With r2SCAN+rVV10, we obtain for layered hexagonal AlN, held flat (on a wurtzite-phase (0001) template at +2% epitaxial strain) (remark: not checked against measurements) a relative energy (wurtzite film = 0) of 282.4 meV per formula unit. Calculations on Sc-doped layered hexagonal AlN (16.7% of cation sites, layers held flat) (in-plane lattice fixed to that of wurtzite (0001) at -1% biaxial strain, one Al40Sc8N48 special quasirandom structure) with HSE06 on r2SCAN+rVV10 geometries (remark: not checked against measurements) yield a relative energy (wurtzite film = 0) of 403.8 meV per formula unit. Calculations on layered hexagonal (held flat) GaN with Sc on 50% of the cation sites (clamped to the wurtzite phase's (0001) plane at +1% biaxial strain, one quasi-random Ga24Sc24N48 cell) with HSE06 on r2SCAN+rVV10 geometries (remark: not checked against measurements) yield a relative energy (wurtzite film = 0) of 136.4 meV per formula unit. Calculations on layered hexagonal (held flat) AlN with La on 8.33% of the cation sites (clamped to the wurtzite phase's (0001) plane at 0% biaxial strain, one quasi-random Al44La4N48 cell) with r2SCAN+rVV10 (remark: not checked against measurements) yield a relative energy (wurtzite film = 0) of 445.9 meV per formula unit. Calculations on Y-doped layered hexagonal GaN (8.33% of cation sites, layers held flat) (in-plane lattice fixed to that of wurtzite (0001) at -1% biaxial strain, one Ga44Y4N48 special quasirandom structure) with r²SCAN (remark: not checked against measurements) yield a relative energy (wurtzite film = 0) of 540.0 meV per formula unit. With LDA, we obtain for layered hexagonal (held flat) AlN with Mg on 25% of the cation sites and Ta on 12.5% of the cation sites (clamped to the wurtzite phase's (0001) plane at 0% biaxial strain, one quasi-random Al30Mg12Ta6N48 cell) (remark: not checked against measurements) a relative energy (wurtzite film = 0) of 189.8 meV per formula unit. Calculations on Ga-doped layered hexagonal Al0.67Sc0.33N (16.7% of cation sites, layers held flat) (in-plane lattice fixed to that of wurtzite (0001) at -3% biaxial strain, one Al24Sc16Ga8N48 special quasirandom structure) with r²SCAN (remark: not checked against measurements) yield a relative energy (wurtzite film = 0) of 497.5 meV per formula unit. Calculations on Gd-doped layered hexagonal AlN (8.33% of cation sites, layers held flat) (in-plane lattice fixed to that of wurtzite (0001) at +1% biaxial strain, one Al44Gd4N48 special quasirandom structure) with r2SCAN+rVV10 (remark: not checked against measurements) yield a relative energy (wurtzite film = 0) of 354.1 meV per formula unit. With r2SCAN+rVV10, we obtain for Gd-doped layered hexagonal AlN (33.3% of cation sites, layers held flat) (in-plane lattice fixed to that of wurtzite (0001) at +3% biaxial strain, one Al32Gd16N48 special quasirandom structure) (remark: not checked against measurements) a relative energy (wurtzite film = 0) of 237.5 meV per formula unit. With LDA, we obtain for La-doped layered hexagonal Al0.67Sc0.33N (16.7% of cation sites, layers held flat) (in-plane lattice fixed to that of wurtzite (0001) at +3% biaxial strain, one Al24Sc16La8N48 special quasirandom structure) (remark: not checked against measurements) a relative energy (wurtzite film = 0) of 109.2 meV per formula unit. Calculations on Mg/Ta co-substituted AlN in the layered hexagonal phase, kept flat, with cation-site fractions of 16.7% and 8.33%, respectively (in-plane lattice fixed to that of wurtzite (0001) at -1% biaxial strain, one Al36Mg8Ta4N48 special quasirandom structure) with HSE06 on r2SCAN+rVV10 geometries (remark: not checked against measurements) yield a relative energy (wurtzite film = 0) of 393.3 meV per formula unit. With HSE06 on r2SCAN+rVV10 geometries, we obtain for Sc-doped layered hexagonal GaN (41.7% of cation sites, layers held flat) (in-plane lattice fixed to that of wurtzite (0001) at +2% biaxial strain, one Ga28Sc20N48 special quasirandom structure) (remark: not checked against measurements) a relative energy (wurtzite film = 0) of 168.1 meV per formula unit.